Computed values

* VCa2O3 (space group Immm): PET-OMat-S (machine-learned potential) modulus of rigidity (Hill average) 80.41 GPa, E_VRH 195.7 GPa, VRH Poisson's ratio 0.216, aggregate compressional wave velocity V_P 7.595 km s⁻¹, speed of sound (shear waves, polycrystal) 4.568 km s⁻¹, Debye temperature from elastic constants 642.0 K
* TaMnIrNi (space group Pmmm), on the lattice of VMnIrNi: r2SCAN lowest zone-center optical phonon frequency (negative if imaginary) 147.6 cm^-1
* Tl3YAc2Te6 (space group C2/m), biaxial ε_∥ = +1%, (010) plane: HSE06 d_max from Te to its first coordination shell 3.689 Å, ε_zz (z normal to the (010) plane) -0.642 %
* Sn2PtSrSi (space group I4mm): PBEsol (remark: without LO-TO splitting) maximum zone-center phonon frequency (no LO-TO splitting) 364 cm^-1
* Rh3Cu6In2Sn (space group C2/m): vdW-DF-cx (remark: doubtful: it includes the strain energy of another functional's geometry) formation energy from the elements -0.2 eV atom⁻¹
* CdCu2SiO4 (space group C2/m), in the unit cell of Cu2ZnSiO4: r2SCAN (remark: without LO-TO splitting) maximum zone-center phonon frequency (no LO-TO splitting) 836 cm^-1
* AlNi2Fe2 (space group R-3m): PBEsol+SOC net spin moment 1.1 μB/atom
* Al4TeSeS2Br4 (space group P1): HSE06+D3 calculated VBM–CBM gap 4.0 eV
* ordered In0.2Ga0.8P0.4As0.6 (space group R3m), biaxial ε_∥ = +2.4%, (0001) plane: r2SCANh calculated VBM–CBM gap 1.2 eV
* InSc2N3 (space group Immm), biaxial ε_∥ = +0.8%, (010) plane: LDA calculated VBM–CBM gap 1.0 eV
* CoCu2Br4 (space group I-42m): SevenNet-0 (machine-learned potential) formation energy from the elements -0.4 eV atom⁻¹
* Al2CdSeTe3 (space group P1), under uniaxial strain of +3% in the [010] direction: r2SCAN+D4 calculated min. direct gap 2.056 eV
* PbSiGe6 (space group I-4), +1% biaxial strain in the (001) plane: optB86b-vdW volume 26 Å^3/atom
* MoN2F4 (space group P-1), +1.6% [100] uniaxial strain, lateral dimensions fixed: LDA largest local spin magnetic moment μ_spin 0.966 Bohr magnetons
* Ga3SbN3As (space group P3m1): r2SCAN-L formation energy from the elements -0.1 eV atom⁻¹
* ordered Cd0.5Hg0.5Se0.5Te0.5 (space group Pm), under uniaxial strain of -1.6% in the [001] direction: Stillinger-Weber (force field) volume 31 Å^3/atom